Computed values

Compound  Symmetry  System  measured  Functional  Remark  Result
Ag1 Ge2 Sc2  P4/mbm, tetragonal  -  -  r2SCAN  -  density ρ 6.09 g/cc; energy above the lowest-energy combination of other phases 41 meV atom⁻¹; cohesive energy of the solid 4.41 eV per atom; density of states at the Fermi level 0.51 per eV per atom
CaB2O4  Pbcn  -  density 2.715 g/cm³ (single crystal, X-ray density, X-ray diffraction)  r2SCAN  -  density ρ 2.72 g/cc; energy above the lowest-energy combination of other phases 17 meV atom⁻¹; cohesive energy of the solid 6.58 eV per atom
M-LiTa3O8  -  (110) surface  -  band alignment in G0W0 (on r2SCAN's bands)  edges about 1.3 eV higher on a face of like energy  ionisation energy of the most stable surface (G₀W₀) 10.34 eV; E_vac − E_CBM (G0W0, most stable face) 4.98 eV
Ba5 Zn6  Cmmm, orthorhombic  -  -  r2SCAN  -  density ρ 4.90 g/cc; energy above the lowest-energy combination of other phases 30 meV atom⁻¹; cohesive energy of the solid 1.90 eV per atom; density of states at the Fermi level 0.93 per eV per atom
Fe7 Rh1 Se16  R-3, rhombohedral  -  -  r2SCAN  -  net magnetization 0.00 μB/atom
Ga5Ge  Cmmm  (131) surface  -  r2SCAN  -  E_surf 0.27 J/m2
Ca8 In3  P-1, triclinic  (001) surface  -  r2SCAN  on the first side of (001), next to Ca  r2SCAN activation energy for H2 dissociation from the gas phase 0.064 eV; transition-state energy E_TS for dissociative adsorption of H2 (r²SCAN) 0.06 eV
C40 NbSi2  P6422  -  -  r2SCAN  -  net magnetization 0.00 μB/atom
Pd5Ag2Bi  I4/mmm  (112) surface  -  r2SCAN  -  WF 4.46 eV
Sc2GaAl  Fm-3m  (111) surface  -  PBEsol  -  WF 3.85 eV
spinel-type HgAl2Se4  -  (100) surface  -  r2SCAN  -  E_surf 0.40 J/m2
La2ZrO5  Pnma  -  -  HSE06  -  calculated energy gap 5.21 eV
O4 Pr1 Ta1  P2_1/c, monoclinic  -  -  r2SCAN  -  volume 13.4 Å³/atom
Nb15SiB16  Cmm2  (010) surface  -  r2SCAN  -  E_surf 3.00 J/m2
L12 Ni3Al  -  -  -  r2SCAN  -  current spin polarisation (positive for majority spin) 4 %; lowest plasma frequency ω_p along any direction 4.49 eV; maximum directional plasma frequency ω_p,max 4.49 eV; resistivity–mean free path product 11.6 10⁻¹⁶ Ω m²; ρ_0λ along the optimal transport axis 11.6 10⁻¹⁶ Ω m²; ρλ along the worst axis 11.6 10⁻¹⁶ Ω m²
Be5 Sc1  P6/mmm, hexagonal  (30-31) surface  -  r2SCAN  -  WF 4.00 eV